Calculated properties

Q: What does RPBE//rev-vdW-DF2 give for H$_2$* splitting into 2 H* on Ru(0001) precovered with 1.9 Me-amd per nm² (1.59 nm² cell, Me-amd: N,N'-dimethylacetamidinate) (remark: not checked against measurements)?
A: The reaction energy (each species adsorbed separately) is -1.08 eV.

Q: What does PBE0-D3(BJ)//ωB97X-D3(BJ) give for the protolysis of Ta(C5H5)(CO)4 with HI in the gas phase, yielding TaI(CO)$_4$ + CpH (remark: the same calculation in ωB97M-V missed its lab check on transition metals' reaction enthalpies)?
A: The reaction enthalpy at 298 K is 90.6 kJ/mol.

Q: What does RPBE//rev-vdW-DF2 give for AlCl3* dissociating to AlCl2* + Cl* on Al/Cu-terminated η2-CuAl(001) (b < c < a) (remark: this method puts whole depositions too far uphill)?
A: The reaction energy (each species adsorbed separately) is 0.26 eV.

Task: estimate the rev-vdW-DF2 result for the band of the O-H stretch of weakly hydrogen-bonded OH bonded to Si (one mode per cell) at the reacting site before the step Al-O-H* + Hf(NMe2)4 → Al-O-Hf(NMe2)3* + HNMe2 (earlier: AlMe3 monomer binds at O-H and loses Me as CH4, then H2O replaces the grafted group's Me with OH, releasing CH4 (twice)) on hydroxylated (101) face of α-cristobalite SiO$_2$ with 4.9 OH nm⁻² present as single silanols (1.6 nm² per periodic cell) (remark: such values missed their lab check in r2SCAN+rVV10).
Answer: harmonic wavenumber 3652 cm-1

Q: What does RPBE//r²SCAN+rVV10 give for the reaction O-H* + W(NtBu)2(NMe2)2 → O-W(NtBu)2(NMe2)* + HNMe2 (first ligand exchange) on hydroxylated monoclinic HfO$_2$($\bar{1}$11) with 2.3×10¹⁴ cm⁻² terminal and 2.3×10¹⁴ cm⁻² bridging OH groups (in-plane supercell area 1.31 nm²) (remark: r2SCAN+rVV10 missed its lab check on barriers; a lower path may exist)?
A: The activation barrier (from the adsorbed state) is 0.08 eV, the transition-state energy (relative to the separated reactants) is 2.17 eV and the reverse barrier (from the adsorbed products) is 0.05 eV.

Task: estimate the DFT-HSE06 result for the W interstitial in gallium arsenide (charge +3, spin 3/2, about Td symmetry, nucleus: Ga with 4 As at 2.44 to 2.47 Å, 6.23 Å from the atom with the most spin, mean of 12 alike) (remark: the isotropic part lacks core polarization).
Answer: isotropic ⁶⁹Ga hyperfine coupling a 1.46 MHz and axial ⁶⁹Ga hyperfine coupling b (A∥ = a + 2b) 0.14 MHz

Q: What does DFT-HSE06 give for the P interstitial in orthorhombic GeAsSe (Pnna) (remark: the guest may have taken a host atom's site)?
A: The distance from the P atom to its nearest neighbour, As (charge +1) is 2.34 Å.

Q: What does LC-ωPBE-D3(BJ)/SMD//B3LYP-D4 give for the aqueous cleavage of the Si-O bond of Si-OH at a corner of the cube Si8O12, whose other corners bear H (a cluster model of SiO2) by F⁻ (extra explicit waters: 3, etchant: 1 M, mechanism: associative) (remark: this method missed its lab check)?
A: The Gibbs energy of the reactant complex relative to the separated reactants (25 °C) is 22.0 kJ/mol, the Gibbs energy of the first transition state relative to the separated reactants (Si-F forms, 25 °C) is 54.1 kJ/mol, the Gibbs energy of the intermediate relative to the separated reactants (adduct, 25 °C) is 30.4 kJ/mol, the Gibbs energy of the second transition state relative to the separated reactants (Si-O breaks, 25 °C) is 120.8 kJ/mol and the Gibbs energy of the product complex relative to the separated reactants (25 °C) is 100.5 kJ/mol.

Task: estimate the DFT-PBEsol result for the band of the W-F stretch of F bonded to W (the lower in wavenumber of 2 such; one mode per cell) at the reacting site after the step O-H* + O-WF5* → (O)2WF4* + HF (earlier: WF6 binds at O-H and loses F as HF) on amorphous InGaZnO$_4$ surface with 6.9 OH groups per nm² (1.2 nm² per periodic cell) (remark: one small patch, and a learned potential made the glass; the product may have lower forms).
Answer: mean length of the stretching bonds 1.906 Å

Q: What does DFT-r2SCAN give for a substitutional Al dopant paired with a substitutional Bi dopant in silicon (lowest-energy structure taken separately for each charge)?
A: The lowest principal value of the elastic dipole (positive if it expands the crystal) (charge 0) is 11.2 eV, the middle principal value of the elastic dipole (positive if it expands the crystal) (charge 0) is 12.4 eV and the highest principal value of the elastic dipole (positive if it expands the crystal) (charge 0) is 12.4 eV.

Task: estimate the rev-vdW-DF2 result for adsorbed SiH$_3$SiHSiH$_3$ on the Si-terminated (110) surface of Mo$_3$Si at a preadsorbed Si coverage of 8.9 atoms nm⁻² (slab cell with a surface area of 1.35 nm²).
Answer: shortest bond from adsorbate Si to surface Si 2.34 Å, longest Si-H bond length within the adsorbate 1.50 Å and Si-Si bond length within the adsorbate 2.35 Å

Q: What does HSE06 on r²SCAN geometries give for a Ga atom (bonded to 4 O; 3.54 Å from the defect) at an O vacancy holding one H (charge +1; as H on metal; the missing O was bonded to 3 Ga; nearest metals Ga at 1.6 Å, Ga at 2.8 Å, Ga at 2.9 Å, In at 3.1 Å and Ga at 3.5 Å) in amorphous In-Ga-O with In:Ga = 1:2 (remark: such values missed their lab check; a learned potential made the glass; the sign means little, as η is near 1)?
A: The quadrupole coupling C_Q of ⁷¹Ga is -17.4 MHz.

Q: What does rev-vdW-DF2//r²SCAN+rVV10 give for the etch step (*Ge)GeBr3 → *GeBr + GeBr2(g) (GeBr2 leaving; once the site has reacted with 2 HBr) on Ge(100)-(2×1), with one H on each dimer atom (1.28 nm² cell) (remark: r2SCAN+rVV10 missed its lab check on desorption; may include the relief of strain in an etched pit)?
A: The reaction energy (to the separated products) is 0.88 eV.

Q: What does ωB97M-V//ωB97X-D3(BJ) give for the gas-phase abstraction Si(CH3)3(N(CH3)2) + Cl → Si(CH3)3(N(CH2)(CH3)) + HCl?
A: The reaction enthalpy at 298 K is -54.1 kJ/mol, the Gibbs energy of reaction at 100 °C and 1 bar is -66.1 kJ/mol, the Gibbs energy of reaction at 200 °C and 1 bar is -69.6 kJ/mol, the Gibbs energy of reaction at 300 °C and 1 bar is -73.2 kJ/mol and the Gibbs energy of reaction at 400 °C and 1 bar is -76.9 kJ/mol.

Task: estimate the DFT-r2SCAN result for an O atom (bonded to 1 Ga and 3 Zn at 1.87 to 2.19 Å) in amorphous Ga-Zn-O with Ga:Zn = 1:2 (non-defective cell, melt-quench realization 3) (remark: such values missed their lab check; a learned potential made the glass; the sign means little, as η is near 1).
Answer: quadrupole coupling C_Q of ¹⁷O 3.05 MHz and field-gradient asymmetry η 0.92

Task: estimate the DD-RSH-CAM result for a Na atom occupying a Zn lattice site in orthorhombic MgZnO$_2$ (Pmc2$_1$) (alloy with an ordered atomic arrangement) (remark: this method missed its lab check on levels).
Answer: zero phonon line (electron capture at charge 0) 3.53 eV, relaxation energy (electron capture at charge 0) 1.28 eV, mean phonon energy (electron capture at charge 0) 53 meV, lower bound on the Huang Rhys factor (electron capture at charge 0) 24.3, classical barrier to nonradiative capture (electron capture at charge 0) 0.99 eV and emission peak if radiative (electron capture at charge 0) 2.25 eV

Task: estimate the PBEsol ΔSCF on r²SCAN geometries result for a Si atom occupying an Al lattice site paired with the H interstitial in aluminum arsenide (charge 0, atom: Si with 1 H at 1.55 Å and 4 As at 2.39 to 2.84 Å, part of the defect) (remark: such values missed their lab check; one k-point can split like atoms by about 0.3 eV; the frozen core may make Si's shifts 10 to 20% too large).
Answer: core-level Si 2p binding-energy shift (relative to Si on Al's site at charge +1) -0.73 eV

Q: What does DD-PBE0 on HSE06 geometries give for an O atom occupying a N lattice site paired with a B vacancy in hexagonal boron nitride (at the measured lattice, charge 0, spin 1, about C2v symmetry, nucleus: N with 3 B at 1.44 to 1.46 Å, 2.37 Å from the atom with the most spin, mean of 2 alike)?
A: The isotropic ¹⁴N hyperfine coupling a is 7.22 MHz, the axial ¹⁴N hyperfine coupling b (A∥ = a + 2b) is 1.40 MHz, the quadrupole coupling eQVzz/h of ¹⁴N is 0.40 MHz and the net spin on the atom (in its Voronoi cell) is 0.043 electrons.

Q: What does r²SCAN with HSE06 band edges give for a Bi atom occupying a Hf lattice site in HZO (P2$_1$) (alloy with an ordered atomic arrangement) (remark: spin-orbit coupling matters here, and is left out; the host's gap may be too narrow; this method missed its lab check)?
A: The transition level above valence band (+1/-1) is 1.95 eV and the transition level below conduction band (+1/-1) is 3.76 eV.

Q: What does LAK on r²SCAN geometries give for an O atom (bonded to 3 In; 3.92 Å from the defect) at an O vacancy holding one H (charge +1; as H on metal; the missing O was bonded to 2 In and 1 Ga; nearest metals Ga at 1.9 Å, In at 2.3 Å, In at 2.6 Å, In at 3.2 Å and In at 3.4 Å) in amorphous In-Ga-O with In:Ga = 2:1 (remark: such values missed their lab check; a learned potential made the glass)?
A: The quadrupole coupling C_Q of ¹⁷O is 5.42 MHz.

Task: estimate the LAK on r²SCAN geometries result for an In atom (bonded to 6 O; 3.71 Å from the defect) at an O vacancy (charge 0; the missing O was bonded to 2 In and 2 Zn; nearest metals In at 1.7 Å, In at 2.0 Å, Zn at 2.1 Å, Zn at 2.5 Å and In at 3.6 Å) in amorphous In-Zn-O with In:Zn = 1:1 (remark: such values missed their lab check, which had only other elements; a learned potential made the glass).
Answer: quadrupole coupling C_Q of ¹¹⁵In -114 MHz

Q: What does DFT-HSE06 give for an Au atom occupying a Ga lattice site in β-gallium oxide (C2/m) (charge +1, spin 1/2, on the Ga site with 6 O at a mean 2.00 Å, about C1 symmetry, nucleus: Ga with 6 O at 1.91 to 2.15 Å, 3.13 Å from the atom with the most spin) (remark: the isotropic part lacks core polarization)?
A: The principal ⁶⁹Ga hyperfine value (smallest in size) is -35.5 MHz, the principal ⁶⁹Ga hyperfine value (middle in size) is -37.6 MHz and the principal ⁶⁹Ga hyperfine value (largest in size) is -38.2 MHz.

Task: estimate the ωB97M-V/SMD//B3LYP-D4 result for the transition state in the aqueous oxidation of the Si-B bond of Si(OH)3-BH3⁻ (a cluster model of boron-doped silicon) by HO2⁻ (3 further explicit waters, etchant at 1 mol/L, one-step oxidation; at this point: Si-O forms, B-O forms, Si-B breaks, O-O breaks and H transfer) (remark: continuum solvation is poor at so high a charge).
Answer: Si-B Wiberg bond order (bond to the leaving group) 0.75, intrinsic atomic orbital charge on the central Si 1.62 e, intrinsic atomic orbital charge on the leaving B -0.79 e and Si-O Wiberg bond order (forming bond) 0.52

Task: estimate the HISS + one-dimensional multiphonon theory with HSE06 coupling result for the Fe interstitial in gallium nitride (total magnetization (μB): 5 for q = +3, 4 for q = +2) (remark: other routes probably dominate; the repulsion is overstated; depends on where the coupling is taken; such values missed their lab check badly, and real capture can be far faster).
Answer: direct multiphonon capture cross-section at 300 K (hole capture at charge +2) 4.2e-23 cm²